DFT results

When intermetallic Y2Fe5Ni5 (space group #38) is calculated with DFT-PBE, the density of states within about 0.4 eV of the Fermi level is 0.990 states/eV per atom, the spin polarisation near the Fermi level is -45.69 % and the largest spin moment on one atom is 2.423 μB.